Formula  Symmetry  Case  Method  Unit-cell parameter a [angstrom]  Lattice parameter b [angstrom]  Lattice parameter c [angstrom]  Theoretical density [g/cc]  Average nearest-neighbor distance [angstrom]  Minimum first-shell distance around Ba [angstrom]
Ba₂SrTi₃O₉  #65  under biaxial strain of +1% in the (001) plane  r2SCAN  5.675  17.00  3.942  5.673  2.149  2.810